Calculated properties

Mo3W3Si2 (R32) by AM05 → formation enthalpy -0.27 eV atom⁻¹
F₆HgKLiRb (F4̄3m) by r2SCAN-L → formation enthalpy -2.27 eV atom⁻¹
Al₁₀As₅P₃Sb₂ (Pm) by r²SCAN (remark: doubtful: it includes the strain energy of another functional's geometry) → formation enthalpy -0.24 eV atom⁻¹
Ti2Co3Ir3 (R-3m) by MACE-MPA-0 (machine-learned potential) → formation enthalpy -0.46 eV atom⁻¹
Co3NiB4 (Pm) by r²SCAN → formation enthalpy -0.29 eV atom⁻¹
In₂Rb₂SSe₃ (Pm) by GGA-PBEsol → formation enthalpy -0.84 eV atom⁻¹
Cu₂HgSSe₃Sn (Cm) by GGA-PBEsol → formation enthalpy -0.29 eV atom⁻¹
Ca2Au3Zn6 (P-62m) by r2SCAN+SOC (remark: doubtful: it includes the strain energy of another functional's geometry) → formation enthalpy -0.44 eV atom⁻¹
Au₂Mn₂NNi₄ (I4/mmm) by SevenNet-l3i5 (machine-learned potential) (remark: not the ground state) → formation enthalpy -0.03 eV atom⁻¹
C₂GeNb₄Si (P6̄m2) by HSE (remark: doubtful: it includes the strain energy of another functional's geometry) → formation enthalpy -0.68 eV atom⁻¹
In₂S₂Se₃ (Cm) by rev-vdW-DF2 → formation enthalpy -0.30 eV atom⁻¹
BiCu₂Sn (P3̄m1) by r²SCAN → formation enthalpy 0.08 eV atom⁻¹